First-principles data

| Compound | System | Functional | Remark | Result |
|---|---|---|---|---|
| electron ionization of gaseous NiI with loss of a neutral iodine atom to leave Ni⁺ + 2e⁻ | - | PBE0-D3(BJ)//ωB97X-D3(BJ) | not checked against measurements; includes a large, rough spin-orbit shift | thermodynamic energy threshold E_thr at 0 K 10.68 eV |
| the aqueous cleavage of the Ga-O bond of Ga(OH)2(H2O)-OGa(OH)2(H2O) (a cluster model of Ga2O3) by HF with H3O⁺ | 3 further explicit waters, etchant at 1 mol/L, its parts already together, a path on which the metal first binds the new group | ωB97M-V/C-PCM//B3LYP-D4 | this method missed its lab check; the change with temperature is unreliable; the metal has fewer neighbors than in many solids, so may react far more easily than its film; the metal may hold too few waters; ωB97M-V's barriers on metals are below measured ones; forms with a further bridge, which can be much lower, were left out | lg(k/s⁻¹) per bond from Eyring theory at 80 °C and c(preassociated etchant) = 1 mol/L 3.8 |
| amorphous SiO2 surface bearing 4.1 OH groups per nm² | reaction [C2H3O2]* + Hf(NEtMe)4 → NEtMe* + [C2H3O2]Hf(NEtMe)3 (Hf(NEtMe)4 = tetrakis(ethylmethylamido)hafnium) at a full inhibitor layer of acetic acid (bound by AcOH + OH* → C2H3O2* + H2O; 3.4 per nm²), 1.45 nm² surface unit cell, gas-phase pressure of 10 Pa | transition-state theory on ωB97M-V//r²SCAN+rVV10 | not checked against measurements; an unconfirmed saddle; one patch of a glass that a learned potential made; the slab has a lower form; with estimated vibrations | log10 of the surface reaction rate constant relative to the adsorbed state, k in s⁻¹, T = 250 °C 7.1 |
| an O vacancy near the interface of GeO2 on Ge(001) | 2.5 Å into the amorphous GeO2 from interface 2, at a site bonded to 2 Ge | DFT-HSE06 | one site in one model; shallow levels aren't counted | thermodynamically stable charge state across the entire band gap of Ge 0.00 e |
| gas-phase dissociative electron attachment e⁻ + InH2(tBu) → InH(tBu)⁻ + H | - | B2GP-PLYP-D3(BJ)//ωB97X-D3(BJ) | not checked against measurements | thermodynamic energy threshold E_thr at 0 K 1.47 eV |
| surface-bound HF on silicon-terminated NiSi2(111) | - | optB88-vdW//rev-vdW-DF2 | the same calculation in rev-vdW-DF2 missed its lab check on binding energies | adsorption Gibbs free energy ΔG_ads(T, p) at T = 200 °C and p = 10 Pa, harmonic approximation 0.71 eV; adsorption Gibbs free energy ΔG_ads(T, p) at T = 300 °C and p = 10 Pa, harmonic approximation 0.89 eV; adsorption Gibbs free energy ΔG_ads(T, p) at T = 400 °C and p = 10 Pa, harmonic approximation 1.07 eV |
| amorphous In-Ga-Zn oxide (In:Ga:Zn = 1:2:1) | Ga atom (bonded to 5 O; 3.10 Å from the defect) at interstitial H (charge -1; as H on metal; nearest metals Ga at 1.5 Å, Ga at 2.7 Å, In at 2.8 Å, Ga at 3.0 Å and Ga at 3.0 Å) | HSE06 on r²SCAN geometries | such values missed their lab check; a learned potential made the glass; usually not the lowest form at this charge; includes a lasting rearrangement of the glass | ⁷¹Ga C_Q -9.0 MHz |
| isolated Al adatom at the A step of stepped Cu(111) (square microfacet) | - | r²SCAN+rVV10 | this method missed its lab check on barriers | diffusion barrier for hops on the terrace above the step 0.043 eV; hopping activation energy along the base of the step 0.342 eV; E_a for step descent by hopping (initial state at the upper step edge) 0.471 eV; ΔE_ES for the hopping mechanism, E_TS(descent) − E_TS(terrace) 0.418 eV; step-descent barrier by exchange, from the upper step edge 0.150 eV; excess energy of the exchange-descent transition state over the terrace-diffusion transition state 0.097 eV |